Computed values

L12 Fe3Ga(311), t_film = 5.4 Å
functional: r²SCAN
mean nearest-neighbour distance: 2.477 Å
z_max − z_min of the slab's atomic positions: 4.492 Å
shortest interatomic contact: 2.432 Å

BaSn2Te3(110) in Pmc21, t_film = 12.3 Å
functional: HSE
mean nearest-neighbour distance: 3.002 Å
z_max − z_min of the slab's atomic positions: 11.70 Å
shortest interatomic contact: 2.838 Å

Sc4Pt2CuZn, thin (11-20)-oriented layer, ~9 Å thick ({110} of the parent cubic lattice), outermost Cu replaced by Fe
functional: GGA-PBEsol
mean nearest-neighbour distance: 2.634 Å
separation of the outermost nuclei along the surface normal: 7.057 Å
substituent–host NN distance in the slab: 2.487 Å

RhTeBr in P3m1, nanosheet, N = 3 layers
functional: r²SCAN+D3(BJ)
mean nearest-neighbour distance: 2.598 Å
separation of the outermost nuclei along the surface normal: 15.49 Å
mean layer spacing: 6.277 Å

CaMn4Ge6(001) in I-42m, t_film = 8.7 Å
functional: GGA-PBEsol
mean nearest-neighbour distance: 2.437 Å
z_max − z_min of the slab's atomic positions: 8.446 Å
shortest interatomic contact: 2.337 Å

Ti2TaRh3(110) in P4/mmm, t_film = 6.2 Å
functional: r²SCAN
mean nearest-neighbour distance: 2.618 Å
z_max − z_min of the slab's atomic positions: 4.561 Å
shortest interatomic contact: 2.542 Å

RuPdGeSi(100) in Pmn21, t_film = 9.4 Å
functional: r²SCAN
mean nearest-neighbour distance: 2.400 Å
z_max − z_min of the slab's atomic positions: 7.946 Å
shortest interatomic contact: 2.333 Å

Hf2Zr2C3(001) in P-1, t_film = 5.6 Å
functional: r²SCAN
mean nearest-neighbour distance: 2.226 Å
z_max − z_min of the slab's atomic positions: 3.910 Å
shortest interatomic contact: 2.213 Å

TaMoSe4 in Pmma, sheet, 1 layer
functional: r²SCAN+D3(BJ)
mean nearest-neighbour distance: 2.553 Å
separation of the outermost nuclei along the surface normal: 3.327 Å
cell length a: 3.390 Å
length of lattice vector b: 5.881 Å

MgScAu2, thin (110)-oriented layer, approximately 9 Å thick, with Ag on the outermost Au sites
functional: GGA-PBEsol
mean nearest-neighbour distance: 2.806 Å
separation of the outermost nuclei along the surface normal: 7.048 Å
substituent–host NN distance in the slab: 2.830 Å

Na3NbSe4 in I-43m, (001) surface, 11.0 Å film
functional: HSE
mean nearest-neighbour distance: 2.641 Å
z_max − z_min of the slab's atomic positions: 10.39 Å
shortest interatomic contact: 2.390 Å

LaCoN3(100) in P-1, t_film = 4.0 Å
functional: HSE
mean nearest-neighbour distance: 1.630 Å
z_max − z_min of the slab's atomic positions: 2.657 Å
shortest interatomic contact: 1.181 Å

ordered In0.5Ga0.5Sb(110) in Pmn21, t_film = 8.7 Å
functional: r²SCAN
mean nearest-neighbour distance: 2.723 Å
z_max − z_min of the slab's atomic positions: 7.486 Å
shortest interatomic contact: 2.630 Å

indium tantalate(001) in C2/m, t_film = 13.2 Å
functional: HSE
mean nearest-neighbour distance: 1.930 Å
z_max − z_min of the slab's atomic positions: 13.36 Å
shortest interatomic contact: 1.706 Å

Ta3W2Mo3(010) in Immm, t_film = 9.0 Å
functional: r²SCAN
mean nearest-neighbour distance: 2.705 Å
z_max − z_min of the slab's atomic positions: 6.713 Å
shortest interatomic contact: 2.673 Å

Zr3Fe2Ir in P4/mmm, (110) surface, 9.0 Å film
functional: r²SCAN
mean nearest-neighbour distance: 2.717 Å
z_max − z_min of the slab's atomic positions: 7.055 Å
shortest interatomic contact: 2.646 Å